First-principles data

Task: estimate the PBEsol + Kubo-Greenwood result for a random distribution of cobalt vacancies in dicobalt silicide (Pnma) (18% of Co sites or 12.0 defects per 100 total sites, initial magnetic moments parallel, no phonons, isotropic average) (remark: may be somewhat high, as the method gives the perfect crystal a resistivity too; the host has few or slow carriers, so it may be off severalfold; any ferromagnetism of this host is weak, and may not be real; a cell changed shape, which a film might not allow).
Answer: residual resistivity of one spin channel alone (spin parallel to the starting moments) 340 μΩ cm and residual resistivity of one spin channel alone (spin antiparallel to the starting moments) 390 μΩ cm

Q: What does r2SCAN with semicore states give for a Ga atom (bonded to 5 O at 1.86 to 2.14 Å) in amorphous Ga-Zn oxide (Ga:Zn = 5:1) (defect-free, quenched sample 7) (remark: such values missed their lab check; a learned potential made the glass)?
A: The quadrupole coupling C_Q of ⁷¹Ga is 24.6 MHz.